Simulation summary

| compound | system | method | remark | result |
|---|---|---|---|---|
| C dangling bond (backed by three C, a C on a Si site of the top layer) with added O near the interface of SiO2 on the polar faces of 4H-SiC (model 4) | 1.1 Å into the 4H-SiC from interface 1, the Si face, (0001), of 4H-SiC against SiO2 | HISS | one site in one model; the site was built around H, so may be tight; a lower structure may be missing; the defect moves or rebonds away from this site; its depth differs with its charge; not checked against measurements | Eb(O) at constant q = -1 (vs. free O atom, Eb > 0 means bound) 6.11 eV; O removal energy referenced to the free atom at EF = Ev + Eg of 4H-SiC (positive if bound) 5.83 eV |
| an N vacancy with added O near the interface of SiO2 on GaN(1-100) | 0.5 Å into the GaN from interface 1 | HSE06 hybrid DFT | one site in one model; not checked against measurements | Eb(O) at constant q = -1 (vs. free O atom, Eb > 0 means bound) 7.31 eV; O binding energy Eb (free-atom reference, positive if bound, EF at the GaN CBM) 7.31 eV |
| Si4O5N2 on Si(001) | Si dangling bond (backed by three Si, a centre of the Pb family) with added O near the interface, 0.9 Å into the Si from interface 1 | r2SCAN meta-GGA | one site in one model; the site was built around H, so may be tight; a lower structure may be missing; the passivant also bonds to other atoms; its rebonding leaves an atom further out short of a bond; not checked against measurements | Eb(O) at constant q = 0 (vs. free O atom, Eb > 0 means bound) 6.55 eV; Eb(O) at constant q = -1 (vs. free O atom, Eb > 0 means bound) 6.60 eV; oxygen binding energy referenced to the free atom for a Fermi level at the silicon valence band edge (positive when bound) 6.55 eV; binding energy relative to an isolated O atom with the Fermi level at Si midgap (positive = bound) 6.55 eV; binding energy Eb with respect to a free O atom (EF at the Si CBM, Eb > 0 if bound) 6.55 eV |
| an As vacancy with added O near the interface of Al2O3 on Ga-terminated GaAs(001) | 1.7 Å into the GaAs from interface 1, the upper cation-terminated (001) face of GaAs against Al2O3 | HSE06 hybrid DFT | one site in one model; the defect moves or rebonds away from this site; not checked against measurements | O binding energy Eb (free-atom reference, positive if bound, EF at the GaAs CBM) 5.21 eV |
| N vacancy plus O close to the interface between Si3N4 and a polar face of GaN | 1.4 Å into the GaN from interface 1, the Ga face, (0001), of GaN against Si3N4 | r2SCAN meta-GGA | one site in one model; not checked against measurements | Eb(O) at constant q = +1 (vs. free O atom, Eb > 0 means bound) 8.12 eV; oxygen binding energy referenced to the free atom (Fermi energy at the GaN valence-band maximum, positive if favourable) 8.12 eV; energy released on binding a free O atom with the Fermi level in the middle of the GaN band gap 8.12 eV; O binding energy Eb (free-atom reference, positive if bound, EF at the GaN CBM) 8.12 eV |
| N vacancy with added O near the interface of SiO2 on Si3N4 (model 2) | 0.0 Å into the amorphous Si3N4 from interface 1 | r2SCAN meta-GGA | one site in one model; not checked against measurements | Eb(O) at constant q = 0 (vs. free O atom, Eb > 0 means bound) 7.67 eV; Eb(O) at constant q = -1 (vs. free O atom, Eb > 0 means bound) 7.56 eV; energy gain on capture of a free O atom (positive if bound), Fermi level at the centre of the a-Si3N4 gap 7.67 eV; binding energy with respect to atomic O (positive = exothermic binding) at EF = EC of amorphous Si3N4 7.56 eV |